First-principles data

DFT-r2SCAN gives the (110) facet of cubic HfNbMnCo in F4̄3m, #216 (8.7 Å film) an electron work function of 4.3 eV.

r2SCAN+SOC predicts that the (111) facet of cubic Y₆Al₂C in Fm3̄m, #225 (16.6 Å film) has an electronic DOS in a window of about ±0.2 eV centered on the Fermi energy of 0.635 states/eV per atom.